DFT results

1. Rb2HgSnTe4(110) slab (I-42m): the study of adsorption in HSE06 (starting from r2SCAN+rVV10's structures) ΔE_ads(CO) at the HSE06 level -0.12 eV
2. LaMoN3 (C2/c): r²SCAN volume per atom 16.3 Å^3/atom
3. Li2Cu4S3 (C2/m): r²SCAN E_form -0.62 eV/atom
4. Hg8Zn7TiO16(11-20) slab (C2/m): r²SCAN VBM depth below vacuum 4.55 eV
5. Y4TlS2 (Cmcm): r²SCAN orientationally averaged coefficient of linear thermal expansion α_L at 300 K from fully quasiharmonic r²SCAN calculations 11.3 ppm/K, percentage of the positive CTE contribution offset by negative-Grüneisen modes at 300 K (r2SCAN) 0.00 %
6. Ti5CuSn3 (P63/mcm): PBEsol volume per atom 17.3 Å^3/atom
7. Re2B3 (P63/mmc), (10-10) surface: RPBE energy of oxygen adsorption with the revised Perdew–Burke–Ernzerhof (RPBE) functional -0.74 eV
8. Rb4Au6Se3S2 (P-62c): r2SCAN+rVV10 E_form -0.69 eV/atom
9. Zn17VW18N36 (P-3m1): r²SCAN site magnetic moment (max.) 2.12 μ_B, μ_0M 0.00 T, ferromagnetic stabilization energy relative to the lowest competing magnetic order -1 meV per magnetic atom
10. Ba2Sc2O5 (Ima2), neutral O vacancy, O-rich: r²SCAN ΔE_f 6.10 eV
11. CdZn2S3 (Cc): r2SCAN+rVV10 fractional area of the dominant set of symmetry-equivalent faces on the Wulff polyhedron 33 %, sphericity Ψ of the equilibrium particle shape 0.90
12. Ca7CdTi8Te8O48 (P312): r2SCANh E_form -2.39 eV/atom